formula	symmetry	system	functional	remark	CBM effective mass [m₀]
Ti2BaSrO6	P4/mmm, #123	-1% biaxial strain in the (001) plane	r2SCAN+D3(BJ)	-	0.61
InGa4N5	R3m	-	PBE	-	0.09
Zn3HgCdS5	R3m, #160	+1.6% biaxial strain in the (0001) plane, other dimensions held	r²SCAN	-	0.15
Zn2CdS2Se	Imm2, #44	-	PBEsol	-	0.12
AlGaN2	Pmn21, #31	-0.8% biaxial strain in the (001) plane	PBE	-	0.25
InKP2S7	C2, #5	-	RPBE+D3	doubtful	1.48
NbTaO5	Pmc21, #26	+0.75% uniaxial strain along [010]	PBE	doubtful	0.75
InSc3B2N6	C2, #5	-	r²SCAN	-	0.44
GaInSc4N6	C2/m, #12	-1.5% biaxial strain in the (001) plane	PBE	-	0.52
Al2Ga3InP6	R3, #146	-	PBEsol	-	0.14
TaAlC2	P63mc, #186	-	optB88-vdW	-	0.44
thortveitite-type magnesium pyroarsenate	-	-2% uniaxial strain along [100]	r²SCAN	-	0.42
SnSi5Ge6	C2, #5	-1% biaxial strain in the (010) plane	GFN1-xTB (tight binding)	doubtful	0.31
titanium orthosilicate	P-6m2, #187	-	r2SCAN+D3(BJ)	doubtful	6.57
TiHfBiKO6	F-43m, #216	-	PBEsol	doubtful	0.28
Al2Cs2SO3	R-3m, #166	+1.5% biaxial strain in the (0001) plane, other dimensions held	LDA	-	0.33
B2NP	Pmm2	-	LDA	-	0.58
titanium oxyfluoride	P4/mmm, #123	at 6 GPa	LDA	doubtful	1.22
MoW3Se8	Imm2, #44	-0.75% biaxial strain in the (010) plane	TPSS	doubtful	0.45
Sn2Mg3CdO8	Imm2, #44	+1.5% shear strain between [010] and [100]	PBEsol	-	0.26
VInSr2O6	Fm-3m, #225	-	PBEsol	-	2.08
TlGaS2	I4/mcm	-	LDA	-	0.30
SnSiO4	Ima2, #46	-	SCAN	-	0.72
BaCaW2O8	I-4	at 5 GPa	SCAN	-	2.12